{"formula": "HfZr3Ti2S4Se8", "sg": "P1", "xc": "HSE06+D3(BJ)", "theoretical band-gap energy [eV]": 0.81}
{"formula": "CoPtPdNi(1 0 0)", "sg": "No. 119", "case": "5.6 Å film", "xc": "DFT-HSE06", "theoretical band-gap energy [eV]": 0.00}